Simulation summary

[RPBE//rev-vdW-DF2] H2O(ads) on Mo(110) with an initial acetylacetonate coverage of 2.3 per nm², 1.75 nm² cell, acac: acetylacetonate (remark: the same calculation in rev-vdW-DF2 missed its lab check on clean surfaces; the layer has a lower arrangement that the search missed; the clean surface's cell may differ in width): ΔE_ads relative to the clean surface (positive = weaker adsorption) = 0.00 eV